| crystal | symmetry | case | theory | remark | result |
|---|---|---|---|---|---|
| Be4Se3O | P-43m | +1% uniaxial strain along [110] | DFT-LDA | - | lowest q = 0 optical phonon frequency ν$_{opt}$ (minus sign if imaginary) 146.0 cm-1; one-third of the trace of the high-frequency dielectric tensor 6.158; directionally averaged long-wavelength refractive index 2.482 |
| PtCa$_{4}$ | P2/m, #10 | - | GGA-PBEsol | - | lowest q = 0 optical phonon frequency ν$_{opt}$ (minus sign if imaginary) 58.23 cm-1 |
| ZnFeY$_{2}$C | P4/mmm, #123 | uniaxially strained by +1.2% along [110] | HSE06 hybrid DFT | - | lowest q = 0 optical phonon frequency ν$_{opt}$ (minus sign if imaginary) 60.52 cm-1 |
| NiAs-type NbS | P6$_{3}$/mmc, #194 | +3% (10$\bar{1}$0) biaxial strain, out-of-plane dimension fixed | GGA-PBEsol | - | lowest q = 0 optical phonon frequency ν$_{opt}$ (minus sign if imaginary) 124.5 cm-1 |
| Al$_{2}$PdAgTa$_{2}$ | C2/m, #12 | - | r2SCAN meta-GGA | - | lowest q = 0 optical phonon frequency ν$_{opt}$ (minus sign if imaginary) 50.54 cm-1 |
| beta-HgS | - | uniaxial [001] strain of +1%, laterally clamped | r2SCAN meta-GGA | - | lowest q = 0 optical phonon frequency ν$_{opt}$ (minus sign if imaginary) 152.5 cm-1 |
| Sn$_{3}$HfS$_{8}$ | R$\bar{3}$m, #166 | - | r2SCAN meta-GGA | - | lowest q = 0 optical phonon frequency ν$_{opt}$ (minus sign if imaginary) 40.47 cm-1; average lattice thermal conductivity at 300 K 3.841 W/(m K); basal-plane (⊥ c) lattice thermal conductivity at T = 300 K 3.431 W/(m K); lattice thermal conductivity κ$_{L}$ along c at 300 K 4.660 W/(m K); Tr(κ$_{L}$)/3 at 300 K with zero isotopic mass variance 3.878 W/(m K) |
| ordered YAgSe$_{1.5}$S$_{0.5}$ | Cm, #8 | - | r2SCAN meta-GGA | - | lowest q = 0 optical phonon frequency ν$_{opt}$ (minus sign if imaginary) 40.98 cm-1; one-third of the trace of the high-frequency dielectric tensor 6.776; directionally averaged long-wavelength refractive index 2.603 |
| FeLaCa$_{2}$O$_{6}$ | Fm$\bar{3}$m, #225 | - | r2SCAN meta-GGA | not the ground state; doubtful: two programs disagree under PBEsol | lowest q = 0 optical phonon frequency ν$_{opt}$ (minus sign if imaginary) -225.4 cm-1 |
| AlSc$_{3}$O | Cmmm, #65 | - | GGA-PBEsol | - | lowest q = 0 optical phonon frequency ν$_{opt}$ (minus sign if imaginary) 142.5 cm-1; electron-phonon coupling strength λ 0.243; conduction-electron mean free path at 300 K 5.933 nm |
| ordered Cd$_{0.6}$Zn$_{0.4}$S$_{0.6}$Se$_{0.4}$ | R3m, #160 | - | GGA-PBEsol | - | lowest q = 0 optical phonon frequency ν$_{opt}$ (minus sign if imaginary) 29.08 cm-1 |
| CdLi$_{2}$SiSe$_{4}$ | I$\bar{4}$2m, #121 | - | PET-OMAD-S (machine-learned potential) | - | lowest q = 0 optical phonon frequency ν$_{opt}$ (minus sign if imaginary) 54.32 cm-1 |
| Al3P2As | I-4m2 | +1% biaxial strain in the (001) plane | PET-OMat-S (machine-learned potential) | - | lowest q = 0 optical phonon frequency ν$_{opt}$ (minus sign if imaginary) 104.7 cm-1; average lattice thermal conductivity at 300 K 44.28 W/(m K); basal-plane (⊥ c) lattice thermal conductivity at T = 300 K 50.92 W/(m K); Tr(κ$_{L}$)/3 at 300 K with zero isotopic mass variance 44.28 W/(m K) |
| Sn$_{2}$Pt$_{5}$ | P4/mmm, #123 | - | GGA-PBEsol | - | lowest q = 0 optical phonon frequency ν$_{opt}$ (minus sign if imaginary) 69.67 cm-1 |
| Zn$_{2}$RbBO$_{3}$Br$_{2}$ | R32, #155 | - | r2SCAN meta-GGA | - | lowest q = 0 optical phonon frequency ν$_{opt}$ (minus sign if imaginary) 31.91 cm-1; one-third of the trace of the high-frequency dielectric tensor 2.545; directionally averaged long-wavelength refractive index 1.595 |
| KLuIn2Br6 | R3 | - | r2SCAN meta-GGA | - | lowest q = 0 optical phonon frequency ν$_{opt}$ (minus sign if imaginary) 31.48 cm-1; one-third of the trace of the high-frequency dielectric tensor 3.516; directionally averaged long-wavelength refractive index 1.875; birefringence Δn (n$_{e}$ − n$_{o}$) -0.041 |
| FePdPt2 | P4/mmm | -1.5% uniaxial strain along [110] | HSE06 hybrid DFT | - | lowest q = 0 optical phonon frequency ν$_{opt}$ (minus sign if imaginary) 110.6 cm-1 |
| Ba$_{2}$SiS$_{4}$ | Ama2, #40 | - | r2SCAN meta-GGA | - | lowest q = 0 optical phonon frequency ν$_{opt}$ (minus sign if imaginary) 37.32 cm-1; one-third of the trace of the high-frequency dielectric tensor 4.310; directionally averaged long-wavelength refractive index 2.076 |
| Mo$_{2}$ReNbSe$_{8}$ | Pmm2, #25 | +3% (010) biaxial strain, out-of-plane dimension fixed | r2SCAN+rVV10 | - | lowest q = 0 optical phonon frequency ν$_{opt}$ (minus sign if imaginary) 22.11 cm-1 |
| Zn2SiO4-III | Pnma | +1.5% shear strain between [001] and [010] | HSE06 hybrid DFT | - | lowest q = 0 optical phonon frequency ν$_{opt}$ (minus sign if imaginary) 70.21 cm-1 |
| BiBa$_{2}$Sb$_{2}$ | Immm, #71 | - | MACE-MPA-0 (machine-learned potential) | - | lowest q = 0 optical phonon frequency ν$_{opt}$ (minus sign if imaginary) 43.65 cm-1 |
| MAX-phase GaMo$_{2}$C | - | - | r2SCAN meta-GGA | - | lowest q = 0 optical phonon frequency ν$_{opt}$ (minus sign if imaginary) 80.73 cm-1 |
| HfCo3B | Pm-3m | - | GGA-PBEsol | - | lowest q = 0 optical phonon frequency ν$_{opt}$ (minus sign if imaginary) 126.4 cm-1 |
| Li2TlGaTe4 | I-4 | +2% uniaxial strain along [001] | GGA-PBEsol | - | lowest q = 0 optical phonon frequency ν$_{opt}$ (minus sign if imaginary) 34.84 cm-1 |